Simulation summary

Task: estimate the PBEsol + Boltzmann transport with a constant relaxation time result for Ca6Ag16N [Im-3m] (r2SCAN structure) (remark: the same calculation in r2SCAN missed its lab check on Hall coefficients for a constant mean free path; the mean Hall coefficient's sign depends on the scattering that is assumed).
Answer: ordinary weak-field Hall coefficient at 295 K (negative if electron-like) -2.56 ×10⁻¹⁰ m³/C